Calculated properties

A neutral Pt vacancy (12-fold site) in Pt4Si in P4/nmm (40-atom cell) was studied in r2SCAN+rVV10, where its density of states within about 0.4 eV of the Fermi energy equals 0.612 states/eV per atom.
C2 N2 Ni1 S1 Se1 in Cm, No. 8 was studied in mBJ, where its largest local magnetic moment (spin contribution) equals 1.616 Bohr magnetons.
The (010) surface of Au3Ge2 in P-1 (10.5 Å film) was studied in DFT-PBEsol, where its mean nearest-neighbour (NN) spacing equals 2.563 angstrom, its vertical distance between the film's topmost and bottommost nuclei equals 8.710 angstrom and its minimum nearest-neighbour distance equals 2.515 angstrom.
Within DFT (LDA), the (101) surface of Sc2Cu2Bi in P4/mbm (5.0 Å film) is found to have a density of states within about 0.2 eV of the Fermi energy of 0.987 states/eV per atom.
Within DD-RSH-CAM, the neutral potassium vacancy (V_K) in F5 K2 Na1 O1 Ti1 in I4mm, No. 107 (30 atoms/cell) (remark: doubtful: the k-mesh, or the interpolation on it, may be too coarse) is found to have a calculated widest gap in the density of states around EF of 4.146 eV and a calculated energy gap between occupied and unoccupied states of 0.000 eV.
Within MS-PBEl, a neutral copper-on-astatine antisite defect (Cu_At) in At1 Cu1 O2 Sr2 in R-3m, No. 166 (pure-element reservoirs, 42-atom supercell) (remark: doubtful: it includes the strain energy of another functional's geometry) is found to have a formation energy of 3.87 eV.
A neutral niobium-on-germanium antisite defect (Nb_Ge) in As1 Ge1 Nb1 in P4/nmm, No. 129 (24 atoms/cell) was studied in PBEsol+DMFT, where its maximum long-time d-shell magnetic moment in the paramagnetic phase equals 0.145 Bohr magnetons and its instantaneous d-shell moment (maximum over sites) equals 1.751 Bohr magnetons.
Ag1 Sn1 in I4/m, No. 87 was studied in hybrid DFT (HSE06) (remark: doubtful: it includes the strain energy of another functional's geometry), where its ΔHf equals 0.09 eV/atom.
Within DFT (r2SCAN), Al1 Ge2 In1 Sr1 in P3m1, No. 156 is found to have a volume per atom of 25.0 Å^3/atom.
Within DFT (r2SCAN), a neutral selenium-on-tin antisite defect (Se_Sn) (next to 6 S) in Hf2 S7 Se1 Sn2 in Pm, No. 6 (pure-element reservoirs, 24-atom supercell) (remark: doubtful: it includes the strain energy of another functional's geometry) is found to have a formation energy of 2.33 eV.
Within hybrid DFT (HSE06), the (100) surface of Al1 In1 O3 in Pnma, No. 62 (10.5 Å thick film) is found to have a valence band maximum below the vacuum level of 7.69 eV.
Co1 O6 Pt1 Sr2 in I4/m, No. 87 was studied in MACE-MPA-0 (machine-learned potential) (remark: doubtful: it relaxed to a cell whose proportions differ from the given one's by over 8%), where its modulus of rigidity (Hill average) equals 13.33 GPa, its E_VRH equals 38.45 GPa, its elastic constant C11 equals 157.6 GPa, its elastic constant C12 equals 60.87 GPa, its elastic constant C13 equals 101.4 GPa and its elastic constant C33 equals 178.8 GPa.
Within r2SCAN+D4, the (100) surface of Ag2 Cl3 Na1 in I4/mmm, No. 139 (5.8 Å thick film) is found to have a surface energy of 0.49 J m⁻².
InAsO4 in I41/amd was studied in hybrid DFT (HSE06), where its ΔHf equals -1.45 eV/atom. Experimentally, InAsO4 (phase not stated) has a formation enthalpy of -233.8 kcal/mol, or -1.69 eV/atom (298 K).
The (110) surface of Co3 Ni4 Pt2 in C2/m, No. 12 (9.7 Å thick film) was studied in DFT-PBEsol, where its surface energy equals 2.72 J m⁻².
Within hybrid DFT (HSE06), Si substituting for Sn in chalcopyrite ZnSnAs2 in I-42d (1 in 8) is found to have a calculated widest gap in the density of states around EF of 0.819 eV and a calculated energy gap between occupied and unoccupied states of 0.819 eV. In the lab, undoped ZnSnAs2 (I-42d) shows a band gap of 0.67 eV.
Within DFT-PBEsol, a thin film exposing the (010) face of Rh2 Sc7 Se2 (roughly 14 angstroms thick, using the ordered phase's crystallographic axes) is found to have a cell length a of 3.609 angstrom, a unit-cell parameter b of 8.507 angstrom, a mean nearest-neighbour (NN) spacing of 2.621 angstrom and a vertical distance between the top and bottom atoms of 12.33 angstrom.
Ir7 La3 Pt2 in C2/m, No. 12 was studied in r2SCAN+SOC, where its density of states within about 0.4 eV of the Fermi energy equals 0.772 states/eV per atom.
The (10-10) surface of Mg3 Pt1 Si2 Y3 in P-62m, No. 189 (6.2 Å thick film) was studied in HISS+SOC (remark: doubtful: it includes the strain energy of another functional's geometry), where its surface energy equals 1.42 J m⁻².
A neutral manganese-on-gallium antisite defect (Mn_Ga) in Ga1 Mn1 Mo1 N1 in P-3m1, No. 164 (32 atoms/cell) was studied in DFT (r2SCAN), where its density of states within about 0.4 eV of the Fermi energy equals 0.584 states/eV per atom, its spin polarisation of the electronic states near the Fermi level equals -26.76 %, its net spin magnetic moment per cell equals 22.02 Bohr magnetons and its largest local magnetic moment (spin contribution) equals 3.611 Bohr magnetons.
The (001) surface of Co1 O3 Rb2 in Cmce, No. 64 (13.0 Å thick film) was studied in hybrid DFT (HSE06) (remark: not the ground state), where its net magnetization equals 0.67 μB/atom.
Within PET-OMat-S (machine-learned potential), Ta2Nb2W5 in Immm is found to have a volume per atom of 17.0 Å^3/atom.
A neutral Pd-on-Cu antisite in Zr2Pd2Cu2GaAl in P-4m2 (32-atom cell, from the pure elements) was studied in DFT (r2SCAN), where its formation energy equals -0.71 eV.
petedunnite (CaZnSi2O6) in C2/c was studied in hybrid DFT (HSE06), where its calculated widest gap in the density of states around EF equals 6.150 eV and its calculated energy gap between occupied and unoccupied states equals 6.150 eV.
P substituting for Se in YTlSSe in P63mc (1 in 8) was studied in DFT-PBEsol (remark: doubtful), where its net spin magnetic moment per cell equals 0.209 Bohr magnetons and its largest local magnetic moment (spin contribution) equals 0.052 Bohr magnetons.
The (11-20) surface of Cd2 Hg3 S2 Te3 in R3m, No. 160 (6.6 Å thick film) was studied in DFT (r2SCAN), where its E_vac − E_CBM equals 4.15 eV.
Al1 Ru4 Ti5 in P4/mmm, No. 123 was studied in hybrid DFT (HSE06), where its density of states within about 0.4 eV of the Fermi energy equals 0.381 states/eV per atom.
Within DFT-PBEsol, Al4 Cu1 Ni1 Ru2 in I4mm, No. 107 (remark: without LO-TO splitting) is found to have a highest optical phonon frequency at Γ of 385 cm^-1.
The (11-20) surface of CsAgSnCl6 in P312 (13.6 Å film) was studied in HSEsol (remark: doubtful: it includes the strain energy of another functional's geometry), where its surface energy equals 0.18 J m⁻².
Within DFT (r2SCAN), the (101) surface of Nb5 Te4 in I4/m, No. 87 (13.7 Å thick film) is found to have a density of states within about 0.2 eV of the Fermi energy of 0.539 states/eV per atom.
Within optB88-vdW, H6 K3 Re1 in Fm-3m, No. 225 is found to have a largest local magnetic moment (spin contribution) of 1.761 Bohr magnetons.
Within hybrid DFT (HSE06), S substituting for Se (site 2 of 2) in Sc4BiAsSe2 in P2/m (1 in 8) is found to have a density of states within about 0.4 eV of the Fermi energy of 0.328 states/eV per atom.